Ca4AsS2Cl [#139]; r2SCAN (remark: doubtful); electron effective mass m* 0.43 m₀
NaZnSeH [R-3m]; r2SCAN+SOC; electron effective mass m* 0.21 m₀
K2InBiI6 [#148]; r2SCAN; electron effective mass m* 0.31 m₀
In2Ga2P3Sb [Cmm2]; sX-LDA; electron effective mass m* 0.07 m₀
In2AlPSb2 [#119]; LDA (remark: doubtful: the gap is so narrow that the bands may be inverted); electron effective mass m* 0.03 m₀
Zn2HfO4 [#74]; PBEsol; electron effective mass m* 0.30 m₀
ordered Sr0.5Ca0.5S2 [#13]; PBEsol; electron effective mass m* 0.59 m₀
KAuH2 [Immm]; PBEsol; electron effective mass m* 0.34 m₀
MgGeTeO6 [#149]; PBEsol; electron effective mass m* 0.35 m₀
CsRbHOCl [#1]; LDA; electron effective mass m* 0.41 m₀
Sn4S7O [#1]; PBEsol; electron effective mass m* 0.32 m₀
ordered Mg0.4Zn0.6Se [#160]; LDA+U; electron effective mass m* 0.12 m₀
Rb3AgO2 [#72]; r2SCAN; electron effective mass m* 0.64 m₀
In4GaP2As3 [#160]; HSE06; electron effective mass m* 0.05 m₀
Cs2KInBr2Cl2 [#10]; PBEsol; electron effective mass m* 0.65 m₀
magnesite (magnesium carbonate) [#167], biaxial ε_∥ = +1.5%, (0001) plane; WC; electron effective mass m* 1.19 m₀
Ga2BP3 [#156]; PBEsol; electron effective mass m* 0.38 m₀
HfTi2Pt4Bi4 [#121]; PBEsol; electron effective mass m* 0.28 m₀
Ba2GaVO6 [#225]; mBEEF; electron effective mass m* 1.91 m₀
Cu2CdSiS2Te2 [C2]; AM05+U; electron effective mass m* 0.13 m₀
NaScMnCl6 [#149]; r2SCAN (remark: doubtful); electron effective mass m* 2.92 m₀
Al3As2Sb [Imm2]; PBEsol; electron effective mass m* 0.32 m₀
CsLi2As [R-3m]; AM05; electron effective mass m* 0.21 m₀
Rb3LaCl6 [#148]; HISS; electron effective mass m* 0.49 m₀